DFT results

When a neutral O interstitial defect (O_i) in Lu5Tl3 (P6_3/mcm, No. 193) (32-atom cell) is calculated with HSE03, the density of states within about 0.4 eV of the Fermi level is 0.656 states/eV per atom.
We ran HISS on a nanosheet of SnGeSe3 (P2_1/c, No. 14) (1 layer) and found that its electron affinity is 3.56 eV.